Computed values

crystal  method  work of interfacial separation [J/m^2]  shortest film–substrate distance [Å]  interface dipole [eV]
trigonal La2O3(0001)/ZnCN2(110) junction  r2SCAN+rVV10  0.80  1.95  -0.73